DFT results

At the a collision-limit estimate on r²SCAN-D4//PBE0-D3(BJ) level, the gas-phase reaction InMe2(hfac) → InMe2 + hfac (hfac: hexafluoroacetylacetonato) (remark: not checked against measurements) shows an upper limit of log10 k∞ (k∞ in s⁻¹) at 200 °C of -26.3, an upper limit of log10 k∞ (k∞ in s⁻¹) at 300 °C of -18.1 and an upper limit of log10 k∞ (k∞ in s⁻¹) at 400 °C of -12.4. At the r²SCAN ΔSCF level, Ge on Ga's site next to a vacancy of O in beta-Ga2O3 (C2/m) (charge +1, on the O site with 3 Ga at 1.84 to 1.94 Å and the Ga site with 4 O at 1.84 to 1.87 Å, atom: O with 1 Ge at 1.84 Å and 2 Ga at 1.88 to 2.00 Å, 1.8 Å from the defect) (remark: such values missed their lab check) shows a ΔEB(O 1s) relative to the same site in the perfect lattice of 0.52 eV, an O 1s core-level shift with respect to the site-averaged pristine bulk value of 0.64 eV, an O 1s BE shift due to initial-state effects, relative to the same lattice site in the pristine bulk of 0.76 eV and a final-state contribution to the O 1s core-level shift relative to the same site in the perfect crystal of -0.24 eV. According to PBE0-D3(BJ) on r²SCAN+rVV10 geometries, the reaction Si-O + H2 → Si-H + H-O of one molecule with one Si-O bond in porous carbon-doped oxide (SiCOH) with a methyl-to-silicon ratio of 2:3 (Si27C18O45H54 supercell) (one bond chosen as representative, 1.63 Å long, coordination 3 O + 1 C at the attacked Si and 2 Si at the leaving O, angle at that O 133°) (remark: the glass is a bond-switching model) has a calculated Eg (Γ point, unreacted cell without the molecule) of 7.82 eV, a calculated Eg(Γ) of the cell in the reactant complex of 7.85 eV, a calculated transition-state band gap at Γ of 6.78 eV and a calculated HOMO–LUMO gap of the product cell at Γ of 7.37 eV. At the harmonic transition-state theory on RPBE//rev-vdW-DF2 level, the elementary step *Zn(C2H5)2 + *MoOF4 → *Zn(C2H5)2F + *MoOF3 on the Mo(110) surface (remark: the barrier may be too low, as DFT didn't follow the whole path) shows a 200 °C forward rate constant per site at unit coverages, log10(k/s⁻¹) of 6.8, a 300 °C forward rate constant per site at unit coverages, log10(k/s⁻¹) of 7.9 and a 400 °C forward rate constant per site at unit coverages, log10(k/s⁻¹) of 8.6. According to HSE06, B on C's site next to B on Si's site in 4H-SiC (P63mc) (4H polytype, charge -1, spin 1/2, on the hexagonal site of Si and the quasi-cubic site of C, about Cs symmetry, nucleus: Si with 3 C at 1.89 to 1.91 Å and 1 B at 1.94 Å, 1.94 Å from the atom with the most spin) (remark: the isotropic part lacks core polarization) has a ²⁹Si HFC Axx (principal value of smallest magnitude) of 12.3 MHz, an intermediate-magnitude principal value of the ²⁹Si hyperfine tensor of 14.4 MHz and a largest-magnitude principal component of A(²⁹Si) of 15.9 MHz. At the r²SCAN on HSE06 geometries level, a fluorine atom occupying an arsenic lattice site in zincblende gallium monoarsenide (Q = +1, S = 1/2, point group ~Cs) (remark: this charge is never the stable one) shows a spin population summed over all As atoms of 0.29 electrons, a spin population summed over all F atoms of 0.08 electrons and a spin population summed over all Ga atoms of 0.64 electrons. According to r2SCAN, Ta at the (21-31) TB in hcp Ru (substitutional at the most open Ru site, one solute per 0.93 nm²) (remark: this method missed its lab check) has an E_seg relative to a substitutional site in bulk Ru (negative if bound) of -0.58 eV. According to CCSD(T)//PBE0-D3(BJ), the gas-phase reaction HfEt4 + NH3 → HfEt3(NH2) + C2H6 (remark: not checked against measurements; the barrier from the reactants' complex may be much higher) has a one-step barrier height in enthalpy at 298 K with respect to the free reactants of 20.5 kJ mol⁻¹. At the transition-state theory on r²SCAN+rVV10 (no better than guessing on published processes) level, the initial uptake of MoO2Br2 after the inhibitor acetylacetone (enol) (100 Pa; a full layer wherever it stays) on uncovered TiN(100) compared with amorphous SiO2 having an OH density of 4.1 nm⁻² (p_precursor = 10 Pa) (remark: this method missed its lab check on sticking probabilities; first steps on ideal surfaces, not a film's selectivity; one patch of a glass that a learned potential made; the limits are for a further step that takes 1 s or no time; the slab has a lower form; this approach missed its lab check on selectivity; uptake on TiN(100) is rough) shows a lower bound on log₁₀(r_TiN(100)/r_SiO2) at 250 °C of -9.1, a lower bound on log₁₀(r_TiN(100)/r_SiO2) at 400 °C of -10.0, a lower bound on log₁₀(r_TiN(100)/r_SiO2) at 550 °C of -10.5, an upper limit of log10 of the uptake rate on TiN(100) over that on SiO2 at 250 °C of 0.1, an upper limit of log10 of the uptake rate on TiN(100) over that on SiO2 at 400 °C of -0.1 and an upper limit of log10 of the uptake rate on TiN(100) over that on SiO2 at 550 °C of -0.3. According to r²SCAN+rVV10, BaF2(111) (lateral cell area of 1.48 nm²) has an E_VBM − E_vac of the slab of -7.68 eV and a vacuum-aligned CBM energy of the slab of -0.74 eV. At the TASK on r²SCAN geometries level, F-43m SiGe containing 3.7×10²⁰ cm⁻³ of In_Ge defects (1.56% of Ge sites) (ordered alloy, neutral dopants in a periodic supercell, undoped r2SCAN lattice parameters, without SOC) (remark: not checked against measurements) shows a number of mobile holes per impurity atom of 1. According to r2SCAN, an O atom (neighbours Ga at 1.80 Å (which has 4 O), Zn at 1.92 Å (4 O), Zn at 1.93 Å (5 O)) in amorphous Ga-Zn mixed oxide with a molar Ga-to-Zn ratio of 2:1 (melt-quench model no. 2, without defects) (remark: not checked against measurements; a learned potential made the glass) has an initial-state O 1s core-level binding energy shift relative to the O average in the defect-free film of -0.63 eV. At the r²SCAN+rVV10 level, Al0.67Sc0.33N with 6.25% cation-site Ti doping compensated by 2.08% cation-site vacancies in the layered-hexagonal (h-BN-type) phase, layers held planar (fully relaxed Al28Sc16Ti3N48 supercell, one special quasi-random structure) shows an average effective coordination number of N of 4.5 and a mean interatomic distance from N to its bonded neighbors of 2.014 Å. According to ωB97M-V/C-PCM//B3LYP-D4, the breaking of the Ga-As bond in a cluster model of GaAs, Ga(OH)2(H2O)-AsH2, on reaction with OH⁻ in the aqueous phase (with 2 extra water molecules treated explicitly, 1 mol L⁻¹ etchant, via hydrolysis) (remark: this method missed its lab check; includes the metal's uptake of water; the metal may hold too few waters) has a complexation free energy at 25 °C (reactant complex minus separated reactants) of -82.9 kJ mol⁻¹, a free energy of activation for step 1 (Ga-As bond rupture with Ga-O bond formation) relative to the separate reactants at 25 °C of 4.7 kJ mol⁻¹, a Gibbs energy of the intermediate relative to the separated reactants (with the bond broken and no new group other than water on the metal, 25 °C) of -10.6 kJ/mol, a ΔG‡(TS2, H transfer) measured from the separated reactants at 25 °C of -9.0 kJ mol⁻¹ and a Gibbs energy ΔG of the post-reactive complex relative to the reactants at infinite separation (25 °C) of -61.9 kJ mol⁻¹. According to LDA, wurtzite GaN with Y on 16.7% of the cation sites ((0001) film at +2% biaxial strain, one quasi-random Ga40Y8N48 cell, uniform polarization reversal through the layered hexagonal structure) has a half the switched polarization along c of 113.2 μC/cm2. At the PBEsol on HSE06 geometries level, an arsenic-vacancy complex in diamond (carbon) (charge +1, spin 1, about D3d symmetry, nucleus: C with 3 C at 1.51 to 1.54 Å and 1 As at 2.02 Å, with the most spin, mean of 6 alike) shows a ¹³C isotropic hyperfine parameter a_iso of 20.2 MHz, an axial component b of the carbon-13 hyperfine tensor (A∥ = a + 2b) of 8.94 MHz and an atomic spin population (Voronoi partitioning) of 0.155 electrons.